Au4Ti [I4/m, tetragonal], -1.5% uniaxial deformation along [110]
functional: hybrid DFT (HSE06)
volume per atom: 16.8 A^3/atom

PdTe (palladium monotelluride) [Fm-3m, cubic]
functional: DFT-PBEsol
heat of formation: -0.29 eV/atom
lab value: PdTe (kotulskite, P63/mmc): formation enthalpy = -37.7 kJ/mol (298.15 K)